First-principles data

crystal & system & method & remark & result \\
\hline
surface reaction Ru(OH)(ads) + H(ads) → Ru(ads) + H$_2$O(ads) on Ru(0001) & - & r2SCAN+rVV10//rev-vdW-DF2 & this method puts whole depositions too far uphill & reaction energy (each species adsorbed separately) 0.90 eV \\
amorphous InGaZnO4 of low density (5.24 g/cm³) & O atom (neighbours Zn at 1.96 Å (which has 4 O), Ga at 1.97 Å (4 O), Zn at 2.12 Å (3 O), In at 2.32 Å (4 O); 3.11 Å from the defect) at an O vacancy (charge +1; the missing O was bonded to 1 In and 3 Zn; nearest metals In at 1.9 Å, Zn at 2.3 Å, Zn at 2.3 Å, Zn at 2.5 Å and Ga at 3.8 Å) & LAK on r2SCAN geometries & not checked against measurements; a learned potential made the glass; this form is never the stable one in HSE06 & isotropic ¹⁷O hyperfine coupling -120 MHz; principal ¹⁷O hyperfine value (smallest in size) -106 MHz; principal ¹⁷O hyperfine value (middle in size) -106 MHz; principal ¹⁷O hyperfine value (largest in size) -147 MHz \\
Cl_i in a-In-Ga-Zn-O (In:Ga:Zn = 3:1:1) & at a site where it rests at charge -1 as a chloride ion, with Cl bonded to In at 2.56 Å, Zn at 2.85 Å, In at 2.93 Å, Fermi level at the conduction band minimum, against ½Cl2 & HISS & a learned potential made the glass; not checked against measurements; one site in one model; includes a lasting rearrangement of the glass & formation energy (charge -1) -0.96 eV \\
tetragonal (P42/nmc) HfO2 with Sr on 6.25% of the cation sites and compensating vacancies on 3.12% of the O sites, with the dopants filling adjacent cation planes in turn, normal to the polar phase's c axis & stress-free, Hf30Sr2O62 cell & r2SCAN+rVV10 & not checked against measurements; the tetragonal cell is distorted, and is tetragonal only on average & mean optical permittivity 4.64 \\
an isolated pair of neutral Li and Pt atoms & lowest electronic state found, head-on collision, by centre-of-mass energy & scalar-relativistic Hartree-Fock & not checked against measurements & distance of closest approach (at 300 eV) 0.540 Å; distance of closest approach (at 1000 eV) 0.3556 Å; distance of closest approach (at 3000 eV) 0.2225 Å \\
amorphous Al$_2$O$_3$ with 7.2×10¹⁴ OH/cm² & MoO2Cl2 adsorbed on a full inhibitor layer of butyl(dimethylamino)dimethylsilane (bound by SiMe2(nBu)(NMe2) + H* → SiC6H15* + C2H7N; 2.7 per nm²), 1.11 nm² cell, gas at 10 Pa & transition-state theory on rev-vdW-DF2//r2SCAN+rVV10 & not checked against measurements; one patch of a glass that a learned potential made; the slab has a lower form; with estimated vibrations & log10 of the equilibrium fractional coverage by the intact molecule, ignoring reactions (400 °C) -10.6 \\
an extra Ru atom in amorphous Zn2SiO4 & charge +1, Fermi level at mid-gap, mean over cells' lowest sites & r2SCAN+rVV10 on r2SCAN geometries & not checked against measurements; a learned potential made the glass & solution energy (against bulk Ru) 2.10 eV; solution energy (against a free Ru atom) -4.57 eV \\
a-In$_2$O$_3$ with interstitial H & 180-atom sample no. 6, Fermi level at the conduction band minimum, against ½H2 & r2SCAN meta-GGA & a learned potential made the glass; not checked against measurements & formation energy at the most stable site (charge +1) -1.85 eV; formation energy at the most stable site (charge -1, counting only the hydride at -1) 1.01 eV \\